(100) surface of β-ZrF4, reaction Zr(CF3COO)3* + F* → Zr vacancy + ZrF(CF3COO)3(g) at a top Zr atom (originally bonded to 6 F), 1.54 nm² surface cell by ωB97M-V//r2SCAN+rVV10 (remark: not checked against measurements) => E_des of the etch product 4.84 eV
bare α-Al2O3(0001), reaction AlCl3(PMe3)2* + 3 H* (on O) → Al vacancy holding 3 H + AlCl3(PMe3)2(g) at a top Al atom (originally bonded to 3 O), 1.37 nm² cell by r2SCAN+rVV10 (remark: not checked against measurements; a state may be metastable) => E_des of the etch product 2.32 eV
LaF3(0001) surface, reaction La(N2H4)* + 3 F* → La vacancy + LaF3(N2H4)(g) at a top La atom (originally bonded to 9 F), 1.33 nm² surface cell by RPBE//r2SCAN+rVV10 (remark: not checked against measurements) => E_des of the etch product 2.76 eV
(10-10) surface of fluorinated wurtzite-type ZnO, 11.9 F atoms/nm², reaction Zn(CH3CN)* + 2 F* → Zn vacancy + ZnF2(CH3CN)(g) at a top Zn atom (originally bonded to 4 F and 1 O), 1.34 nm² surface cell by ωB97M-V//r2SCAN+rVV10 (remark: not checked against measurements; the surface is metastable, as it has a lower form) => E_des of the etch product 2.96 eV
amorphous HfF4 (a-HfF4), reaction HfBr4* → Hf vacancy + HfBr4(g) at a top Hf atom (originally bonded to 6 F), 1.39 nm² surface cell by ωB97M-V//r2SCAN+rVV10 (remark: not checked against measurements; a state may be metastable; one site of one small amorphous model) => E_des of the etch product 2.09 eV
LaCl3(10-10) surface, reaction La(hfac)2* + Cl* → La vacancy + LaCl(hfac)2(g) at a top La atom (originally bonded to 8 Cl), 1.96 nm² surface cell by rev-vdW-DF2//r2SCAN+rVV10 (remark: not checked against measurements) => E_des of the etch product 3.81 eV
chlorinated m-HfO2(-111) with 9.2 Cl/nm², reaction Hf(C2H5)* + 3 Cl* → Hf vacancy + HfCl3(C2H5)(g) at a top Hf atom (originally bonded to 4 O and 3 Cl), 1.31 nm² surface cell by r2SCAN+rVV10 (remark: not checked against measurements; includes the strain of a crowded layer; may include a rearrangement of the surface) => E_des of the etch product 1.68 eV
HfO2(-111) (monoclinic, fluorinated surface, 18.3 F/nm²), reaction Hf(C2H5)3* + F* → Hf vacancy + HfF(C2H5)3(g) at a top Hf atom (originally bonded to already come out onto the surface, 6.3 Å from its site, and has 6 F), rebuilt surface structure, A_cell = 1.31 nm² by RPBE//r2SCAN+rVV10 (remark: not checked against measurements; the surface has many rebuilt forms, and lower ones may exist; the surface is metastable, as it has a lower form) => E_des of the etch product 0.50 eV
amorphous ZrF4 (a-ZrF4), reaction Zr(hfac)* + 3 F* → Zr vacancy + ZrF3(hfac)(g) at a top Zr atom (originally bonded to 6 F), 1.39 nm² surface cell by r2SCAN+rVV10 (remark: not checked against measurements; one site of one small amorphous model) => E_des of the etch product 3.18 eV
NiCl2(10-14) with a single NiCl2 unit added, reaction Ni(CO)2* + 2 Cl* → NiCl2(CO)2(g) at the added Ni atom (originally bonded to 4 Cl), 1.44 nm² surface cell by RPBE//r2SCAN+rVV10 (remark: not checked against measurements; its electronic state is in doubt) => E_des of the etch product -0.12 eV
α-AlF3(01-12) at its fivefold site, reaction Al(NMe2)2* + F* → Al vacancy + AlF(NMe2)2(g) at a top Al atom (originally bonded to 5 F), 1.92 nm² cell by rev-vdW-DF2//r2SCAN+rVV10 (remark: not checked against measurements; a state may be metastable) => E_des of the etch product 3.98 eV
fluorinated β-Ga2O3(010), with 11.6 F per nm², reaction Ga(OCH3)3* → Ga vacancy + Ga(OCH3)3(g) at a top Ga atom (originally bonded to 3 F and 2 O), 1.37 nm² cell by r2SCAN+rVV10 (remark: not checked against measurements; a state may be metastable; the surface is metastable, as it has a lower form) => E_des of the etch product 5.91 eV
GaF3(01-12) at its fivefold site, reaction Ga(OCH3)* + 2 F* → Ga vacancy + GaF2(OCH3)(g) at a top Ga atom (originally bonded to 5 F), 2.01 nm² surface cell by ωB97M-V//r2SCAN+rVV10 (remark: not checked against measurements) => E_des of the etch product 5.03 eV
ZnF2(110) surface, reaction Zn(hfac)2* → Zn vacancy + Zn(hfac)2(g) at a top Zn atom (originally bonded to 5 F), 1.65 nm² surface cell by rev-vdW-DF2//r2SCAN+rVV10 (remark: not checked against measurements; a state may be metastable; a structure isn't fully relaxed) => E_des of the etch product 1.59 eV